1. monoclinic ZrO2 [P21/c], Co on Zr's site, charge 0, spin 5/2, about C1 symmetry: r2SCAN on HSE06 geometries net spin on all the Co atoms 3.10 electrons, net spin on all the O atoms 1.90 electrons, net spin on all the Zr atoms 0.00 electrons